Simulation summary

ZrSiS(001)/Ge2As2Te5(0001) interface
functional: r²SCAN+rVV10
shortest interfacial contact distance: 3.61 Å
interfacial dipole shift: 0.188 eV

CaO(100)/Ca2Si(001) interface
functional: r²SCAN+rVV10 with HSE06 band edges
Ev(film) - Ev(substrate): -3.68 eV
Ec(film) - Ec(substrate): 0.959 eV